| compound | symmetry | case | theory | remark | result |
|---|---|---|---|---|---|
| GeHgS(11-20) surface | P3m1, #156 | 10.7 Å thick film | r2SCAN+SOC | - | electron affinity 4.25 eV |
| Al4GaInSb6 | Cm, #8 | - | DFT (PBEsol) | - | atomic volume 30.0 Å³/atom |
| SSb2Sc3 | P-3m1, #164 | Sb_Sc (q = 0) defect (next to 6 Sb), 24-atom simulation cell, with respect to the elemental phases | HSE06 hybrid DFT | doubtful: it includes the strain energy of another functional's geometry | E_form 3.57 eV |
| Mg2O3Zn | - | (001)-oriented slab, approx. thickness: 13 Å, orientation: {100} (parent cubic basis), substitution: Hg for outermost Zn | HSE06 hybrid DFT | - | electron affinity 3.15 eV |
| B3CsH3 | Fm-3m, #225 | Al_B defect, 1 out of 24 | MACE-MPA-0 (machine-learned potential) | - | energy of substitution 2.29 eV |
| Al2AsP | Pca2_1, #29 | V_P (q = 0) defect, supercell size: 32 atoms | DFT-LDA | doubtful | cell spin magnetic moment 0.187 Bohr magnetons; maximum site-projected spin moment 0.053 Bohr magnetons |
| Au2Ni(001) surface | C2/m, #12 | 6.7 Å thick film | HSE06 hybrid DFT | doubtful: it includes the strain energy of another functional's geometry | E_surf 0.86 J/m^2 |
| Bi2Ni3Se2 | I2_13, #199 | V_Ni (q = 0) defect, supercell size: 28 atoms | r2SCAN meta-GGA | - | greatest distance moved by any host atom 0.238 Å |
| As4LaLuNa6 | C2/m, #12 | - | r2SCAN meta-GGA | doubtful | electron effective mass 0.45 m_0 |
| MgNb2O8Zr | P2, #3 | - | MS0 | - | calculated largest gap near EF 3.855 eV; calculated E_LUMO − E_HOMO 3.855 eV |
| FePtSc2 | P4/mmm, #123 | - | DFT (PBEsol) | - | electronic density of states near the Fermi level (within about 0.2 eV) 0.264 states/eV per atom |
| H8SeSr8Te3 | C2/m, #12 | - | HSE06 hybrid DFT | - | atomic volume 22.1 Å³/atom |